First-principles data

Crystal & Space group & Case & Method & Remark & max. site magnetic moment [μ_B] & Lowest signed atom-resolved magnetic moment (positive along the largest moment) [μ_B] & net magnetic moment per 18-atom cell (sum of atomic moments) [μ_B] \\
\hline
cobalt (Co) & P63/mmc & unsupported (11-20) film with a thickness of 1.1 nm, made, number of atomic layers N = 9 & r²SCAN on rescaled PBEsol geometries & a lower magnetic state may have been missed & 2.04 & 1.80 & 33.56 \\